DFT results

[PET-OMat-S (machine-learned potential)] FePb (Cmmm): cell volume per atom = 20.2 A^3/atom
[MS-PBEl] Mn₃Sn (Pm3̄m) (remark: not the ground state): E_f = 0.05 eV/atom
[DFT (LDA)] PtS₂Se₂Ti (P3m1), ε = -3% along [11̄00], all other strain components zero: density of states within about 0.2 eV of the Fermi energy = 0.217 states/eV per atom
[DFT-PBEsol] Cd₃GaPt₄ (I4/mmm): E_f = -0.39 eV/atom
[DFT-PBEsol] Ge₃Ti₂Zn (Amm2), (100) biaxial strain, ε = -2%: min. optical phonon freq. at Γ (imag. as negative) = 98.69 cm^-1
[MS0] TaW2MoSi8 (Cmmm): E_f = -0.19 eV/atom
[DFT-PBEsol] K₃Rb₃S₂Se₃Te (R3), ε = +1.5% along [11̄00], all other strain components zero: total energy per atom referenced to zero strain = 0.758 meV atom⁻¹, uniaxial stress (tension positive) = 0.451 GPa
[DFT-HSE06] tetragonal zircon BiO₄V (I4₁/amd), +3% uniaxial strain parallel to [001]: calculated direct gap Eg,dir = 3.685 eV
[mTASK] Rb3ScBr6 (R-3): calculated direct gap Eg,dir = 4.960 eV
[DFT-PBEsol] Ca₂PbSb₂ (Immm): bulk modulus = 44 GPa
[MS2] HfRu2Sb (P4/mmm): cell volume per atom = 16.3 A^3/atom
[DFT-r2SCAN] GaInS₃TeZn (P1): hole effective mass mh* harmonically averaged over directions = 0.378 m0, largest normal-mode wavenumber at the simulation cell's Brillouin-zone center = 330.0 cm^-1, E_mix (ref. ZnInGaTe₄ and ZnInGaS₄, both I4̄) = 25.03 meV atom⁻¹